When the reaction Ru(tmm)(CO)3 → Ru(tmm)(CO)2* + CO* (Ru(tmm)(CO)3 = tricarbonyl(trimethylenemethane)ruthenium) at a full inhibitor layer of (dimethylamino)trimethylsilane (bound by SiMe3(NMe2) → SiC5H14N* + ½ H2; 2.0 per nm²), less one molecule per cell, on bare Mo(110) (1.54 nm² cell, gas at 10 Pa) is calculated with transition-state theory on r²SCAN+rVV10 (remark: not checked against measurements; from a constrained structure, not a true saddle; the product can fall back, so it assumes a further step that takes 1 s; with estimated vibrations), the base-10 logarithm of the per-site net rate in s⁻¹ at 150 °C, assuming no competing reactions is -6.4, the base-10 logarithm of the per-site net rate in s⁻¹ at 250 °C, assuming no competing reactions is -5.1 and the base-10 logarithm of the per-site net rate in s⁻¹ at 350 °C, assuming no competing reactions is -4.2.
We ran transition-state theory on HSE06-D3(BJ)//r²SCAN+rVV10 on the reaction NH2* + EtSH → SEt* + NH3 (EtSH = ethanethiol) on non-crystalline Si$_3$N$_4$ with 4.3 surface NH$_2$ and 4.3 surface NH per square nanometer (1.16 nm² slab cell, gas phase at 10 Pa) (remark: r2SCAN+rVV10 missed its lab check on sticking probabilities; its edge-sharing tetrahedra may be unusually reactive; one patch of a glass that a learned potential made; the slab has a lower form) and found that its base-10 logarithm of the per-site net rate in s⁻¹ at 150 °C, assuming no competing reactions is -5.9, its base-10 logarithm of the per-site net rate in s⁻¹ at 250 °C, assuming no competing reactions is -4.8, its base-10 logarithm of the per-site net rate in s⁻¹ at 350 °C, assuming no competing reactions is -4.1 and its base-10 logarithm of the per-site net rate in s⁻¹ at 450 °C, assuming no competing reactions is -3.6.